Computed values

tetragonal Ti3B2 in #127, Zr_Ti defect (12-fold site), sublattice concentration 1/18
functional: TPSS
density of states within about 0.4 eV of the Fermi energy: 0.945 states/eV per atom

AgCu4Sn in F-43m
functional: DFT-LDA
density of states within about 0.4 eV of the Fermi energy: 0.369 states/eV per atom

cubic Sc2RuNi in #225, Zr_Sc defect, sublattice concentration 1/16
functional: r2SCAN meta-GGA
density of states within about 0.4 eV of the Fermi energy: 0.447 states/eV per atom

Sr4YSe5 in I4/m, Hf substituting for Sr, 1 in 16
functional: HSE06 hybrid DFT
density of states within about 0.4 eV of the Fermi energy: 0.197 states/eV per atom

tetragonal MnAu9Ag2 in #123
functional: DFT (PBEsol)
remark: not the ground state
density of states within about 0.4 eV of the Fermi energy: 0.357 states/eV per atom
spin polarization near the Fermi level: -19.94 %
largest local magnetic moment (spin contribution): 4.166 μB

tetragonal GdCu2O4 in #88, Gd_Cu[0] defect, supercell of 28 atoms
functional: r2SCAN meta-GGA
density of states within about 0.4 eV of the Fermi energy: 0.189 states/eV per atom
spin polarization near the Fermi level: 87.91 %
net spin magnetisation per cell: 39 μB
largest local magnetic moment (spin contribution): 6.941 μB

MgY2Ni in P4/mmm, Al substituting for Ni, 25% Al
functional: HSE06 hybrid DFT
density of states within about 0.4 eV of the Fermi energy: 0.574 states/eV per atom

monoclinic ZrTi7C4 in #6, V_C[0] defect (site 1 of 3), supercell of 36 atoms
functional: DFT (PBEsol)
density of states within about 0.4 eV of the Fermi energy: 0.709 states/eV per atom

trigonal Ta2NbB6 in #162
functional: rMS-RPBEl
density of states within about 0.4 eV of the Fermi energy: 0.317 states/eV per atom

tetragonal MgTi in #129, Mn_Mg defect, sublattice concentration 1/18
functional: DFT (PBEsol)
density of states within about 0.4 eV of the Fermi energy: 0.723 states/eV per atom
spin polarization near the Fermi level: -8.21 %
largest local magnetic moment (spin contribution): 3.595 μB

tetragonal Ta4AlSi in #124, V_Si[0] defect, supercell of 24 atoms
functional: r2SCAN-L
density of states within about 0.4 eV of the Fermi energy: 0.622 states/eV per atom

hexagonal Pd6AlSn2 in #189, Zn_Sn defect, with 8.33% zinc
functional: r2SCAN meta-GGA
density of states within about 0.4 eV of the Fermi energy: 0.333 states/eV per atom

hexagonal Hf3PtCu2Zn3 in #189
functional: DFT-LDA
density of states within about 0.4 eV of the Fermi energy: 0.741 states/eV per atom

TiAl2 in I41/amd, Co substituting for Ti, 1 in 8
functional: HSEsol
density of states within about 0.4 eV of the Fermi energy: 0.319 states/eV per atom
spin polarization near the Fermi level: -1.61 %
net spin magnetisation per cell: 2.114 μB
largest local magnetic moment (spin contribution): 1.903 μB

tetragonal Ca3ScAu4 in #123, Zn_Au defect (14-fold site), sublattice concentration 1/16
functional: r2SCAN+SOC
remark: doubtful
density of states within about 0.4 eV of the Fermi energy: 0.533 states/eV per atom

orthorhombic ZrNbSi4 in #22
functional: DFT (PBEsol)
density of states within about 0.4 eV of the Fermi energy: 0.251 states/eV per atom